amorphous SiO2 with a surface OH density of 4.1 nm⁻², etch step (*O)2Si(OH)2 + H2O(g) + NH3(g) → (*O)Si(OH)3 + *OH + NH3(g) (H2O breaking the Si-O back bond, with NH3 as the proton's relay; once the site has reacted with 1 H2O), Si site with initial Si-O bond lengths of 1.61, 1.63, 1.63 and 1.63 Å, cleavage of the 1.63 Å bond, 1.45 nm² surface cell by RPBE//r2SCAN+rVV10 (remark: r2SCAN+rVV10 missed its lab check on barriers; a higher saddle may lie on the way; one patch of a glass that a learned potential made; one site of one small amorphous model; the surface is metastable, as it has a lower form) → activation energy E_a with respect to the adsorbed reactant state 1.25 eV, TS energy relative to isolated reactants 0.61 eV, back-reaction barrier from an intermediate 0.31 eV, overall activation energy (maximum energy rise from any state to any later state, desorption included) 1.25 eV